{"compound": "TiSi2", "space_group": "Cmcm", "system": "Al migration by the vacancy mechanism, on Si's site, paired with a vacancy of Si, axes a < c < b", "method": "PBEsol on r2SCAN geometries", "remark": "not checked against measurements; activation energies built on it missed their lab check", "diffusion barrier along [100] [eV]": 0.61, "upper estimate of the hopping barrier for two-dimensional migration within the (010) plane [eV]": 0.63, "upper bound on the barrier to 3D long-range migration, Em [eV]": 1.92, "highest saddle-point energy for solute jumps, relative to the most stable solute–vacancy pair [eV]": 0.36}
{"compound": "Ge-Ge bond of the SiGe cluster model Ge(SiH₃)₂(OH)-GeH₃ undergoing oxidation by peroxyacetic acid in aqueous solution", "system": "one-step oxidation, [etchant] = 1 M, 3 extra explicit H2O", "method": "ωB97M-V/C-PCM//B3LYP-D4", "remark": "this method missed its lab check; the change with temperature is unreliable; ωB97M-V's barriers for Ge and SiGe are far above those from measured etch rates", "log10(k_Eyring/s⁻¹) per bond at 80 °C with 1 mol/L etchant": -7.6}
{"compound": "TiN(111) with a complete NH monolayer at the would-be N positions", "system": "N atom (in C4H12NSi; bonded to 2 C and Si) of the adsorbed product of the step N-H* + SiH2(NEt2)2 → N-SiH2(NEt2)* + HNEt2, areal coverage of 1.08 per square nanometer", "method": "r2SCAN ΔSCF on r2SCAN+rVV10 geometries", "remark": "its lab check passed, but had no case like this; an idealized termination; the product may have lower forms; the hole is probably overscreened in this small cell", "N 1s core-level binding energy relative to EF (calibrated against one experimental peak) [eV]": 399.39, "EB(N 1s) − EB(substrate N 1s) [eV]": 2.17, "final-state component of the N 1s CLS (referenced to the substrate line) [eV]": 2.15}
{"compound": "HfZrO4", "space_group": "Pc", "system": "La on Zr's site next to Y on Zr's site, polar orthorhombic phase, Hf and Zr in alternate (001) planes, charge -1, spin 1/2, about C1 symmetry, nucleus: Zr with 7 O at 2.05 to 2.21 Å, 3.11 Å from the atom with the most spin", "method": "HSE06 hybrid DFT", "remark": "this charge is never the stable one; the isotropic part is numerically unsure by about 3 MHz; the isotropic part lacks core polarization", "smallest-magnitude principal value of the ⁹¹Zr hyperfine tensor [MHz]": 4.25, "⁹¹Zr principal hyperfine coupling constant of intermediate magnitude [MHz]": 4.39, "A(⁹¹Zr) principal value (largest in magnitude) [MHz]": 4.81}